Simulation summary

MoF6* scission to MoF5* + F* on Si-terminated Mo3Si (110) precovered by 14.8 F nm⁻², supercell area of 1.35 nm² by rev-vdW-DF2 (remark: this method missed its lab check on clean surfaces' barriers; the surface itself rearranges; the layer has a lower arrangement that the search missed; the saddle has no imaginary mode on a rigid slab; the layer rearranges into a higher form than its reference, and a lower one may exist; may include a further rebuilding of the surface) → transition-state energy relative to the adsorbed reactant 0.57 eV
the reaction Ni(iPr-amd)2* → Ni(CH3CH(CH2)NC(CH3)NCH(CH3)CH3)(iPr-amd)* + H* on Al/Ni-terminated NiAl(110) precovered with 12.2 Al per nm², 1.64 nm² cell, iPr-amd: N,N'-diisopropylacetamidinate by r²SCAN+rVV10//rev-vdW-DF2 (remark: the same calculation in rev-vdW-DF2 missed its lab check on clean surfaces' barriers; the surface itself rearranges) → transition-state energy relative to the adsorbed reactant 1.28 eV
CH3CH2I* → CH3CHI* + H* on Co(0001) by r²SCAN+rVV10//rev-vdW-DF2 (remark: the same calculation in rev-vdW-DF2 missed its lab check; the path may rise further; only an estimate, as no saddle converged; a reactant or product has no intact minimum; further bonds break past the saddle) → transition-state energy relative to the adsorbed reactant 0.03 eV, apparent activation energy relative to the gas-phase reactant -1.17 eV
Rh(hfac)(CO)2(ads) → Rh(CF3C(O)CC(CF3)O)(CO)2(ads) + H(ads) on Rh(111) bearing 5.7 CO per square nanometre, 1.57 nm² cell, hfac: hexafluoroacetylacetonate by r²SCAN+rVV10//rev-vdW-DF2 (remark: the same calculation in rev-vdW-DF2 missed its lab check on clean surfaces' barriers; the barrier may be too high, as the path starts above the reactants' lowest state; the slab's lower magnetic state isn't used) → transition-state energy relative to the adsorbed reactant 1.49 eV, apparent activation energy relative to the gas-phase reactant -2.02 eV, ΔE_a,app (covered − clean), with gas-phase reference states 0.75 eV
the reaction Si3H8* → SiH3SiH2* + SiH3* on Si-terminated CoSi2(111) precovered with 3.6 CO per nm², 1.12 nm² cell by rev-vdW-DF2 (remark: this method missed its lab check on clean surfaces' barriers) → transition-state energy relative to the adsorbed reactant 0.85 eV, apparent activation energy relative to the gas-phase reactant 0.36 eV, ΔE_a,app (covered − clean), with gas-phase reference states 0.12 eV
dissociation step *SiH(CH3)3 → *SiH(CH3)2 + *CH3 on Si/Ir(111) with 7.8 Si atoms per nm² already on the surface, supercell area of 1.03 nm² by rev-vdW-DF2 (remark: this method missed its lab check on clean surfaces' barriers) → transition-state energy relative to the adsorbed reactant 1.24 eV, apparent activation energy relative to the gas-phase reactant 0.84 eV, ΔE_a,app (covered − clean), with gas-phase reference states 0.29 eV
CCCHCC* → CCHCC* + C* on Al/Ru-terminated RuAl(110) by RPBE//rev-vdW-DF2 → transition-state energy relative to the adsorbed reactant 1.64 eV
the reaction MoOCl4* → MoOCl3* + Cl* on Mo(321) precovered with 7.2 CH3 per nm², 1.11 nm² cell by RPBE//rev-vdW-DF2 (remark: the layer rearranges into a higher form than its reference, and a lower one may exist; the saddle has no imaginary mode on a rigid slab; the search may have missed a lower arrangement of the layer; the reactant is unbound in this method, so this means little) → transition-state energy relative to the adsorbed reactant 0.33 eV
the reaction SiHF2* → SiF2* + H* on Si/Ti-terminated Ti5Si3(0001) by RPBE//rev-vdW-DF2 (remark: the program warned about an electronic state) → transition-state energy relative to the adsorbed reactant 0.62 eV
loss of one H atom from adsorbed CH3CH2CH2 to the surface, forming CH3CHCH2* and H*, on Al-terminated Ni2Al3(10-11) by RPBE//rev-vdW-DF2 → transition-state energy relative to the adsorbed reactant 1.15 eV
reaction Al(CH3CH(CH2)CH3)I* → Al(CH3CH(CH2)CH3)* + I* on Al/Cu-terminated η2-CuAl(001) (axes b < c < a) by RPBE//rev-vdW-DF2 → transition-state energy relative to the adsorbed reactant 0.21 eV
H elimination from adsorbed SiHF to adsorbed SiF on Si-terminated ZrSi2(021) (lattice axes c < a < b) by rev-vdW-DF2 (remark: this method missed its lab check; the barrier may be too low, as DFT didn't follow the whole path) → transition-state energy relative to the adsorbed reactant 0.14 eV
the reaction Al(N(CH3)2)(CH3O)* → Al(N(CH3)2)* + CH3O* on Al-terminated D023-ZrAl3(110) by RPBE//rev-vdW-DF2 → transition-state energy relative to the adsorbed reactant 0.75 eV
the reaction Ni(dmap)2* → Ni(dmap)* + dmap* on Ni/Si-terminated NiSi(111), dmap: 1-dimethylamino-2-propoxide by rev-vdW-DF2 (remark: this method missed its lab check) → transition-state energy relative to the adsorbed reactant 0.27 eV, apparent activation energy relative to the gas-phase reactant -4.44 eV
reaction Ti(CH3)2Cp2* → Ti(CH3)2(Cp)* + (Cp)* on N/Ti-terminated TiN(100) by optB88-vdW//rev-vdW-DF2 (remark: the same calculation in rev-vdW-DF2 missed its lab check; DFT didn't follow the whole path) → transition-state energy relative to the adsorbed reactant 1.18 eV, apparent activation energy relative to the gas-phase reactant 0.12 eV
Al(CH3)3F(ads) → Al(CH3)3(ads) + F(ads) on Al3Ta(110) (Al termination, C precoverage 8.6 nm⁻²), supercell area of 1.4 nm² by RPBE//rev-vdW-DF2 (remark: the surface itself rearranges; the layer rearranges into a lower form than its reference; the layer has a lower arrangement that the search missed; counts from the reactant's rearranged layer; may include a further rebuilding of the surface; further bonds break past the saddle) → transition-state energy relative to the adsorbed reactant 0.91 eV